Within CHGNet 0.3.0 (machine-learned potential), the (11-20) surface of WCo [R-3m] (5.4 Å film) is found to have a surface formation energy of 2.2 J/m².